| Formula | Symmetry | System | Theory | Remark | Density of states within about 0.2 eV of the Fermi level [states/eV per atom] |
|---|---|---|---|---|---|
| rhombohedral C3Nb3Zr | R3m, No. 160 | 1.5 GPa | N12 | doubtful: the average over energy may be far from the value at the Fermi level itself, and can even change the other way | 0.634 |